DFT results

crystal	symmetry	case	method	remark	formation energy [eV]
Ga3O6Sc	R3	Sc(Ga)^{0} (site 3 of 3), supercell size: 40 atoms, reference: pure elements	PET-OMat-S (machine-learned potential)	-	-4.1
TaWN2	Imm2	neutral N vacancy (next to 2 Ta and 4 W), 32-atom cell, from the pure elements	PET-MAD-S 1.6 (machine-learned potential)	-	1.3
As2Ni2Sr	I4/mmm	v(Sr)^{0}, supercell size: 25 atoms, reference: pure elements	PET-OMAD-S (machine-learned potential)	-	3.3
InGa3O6	R3	neutral In vacancy, 40-atom cell, from the pure elements	GGA-PBEsol	doubtful: it includes the strain energy of another functional's geometry	8.6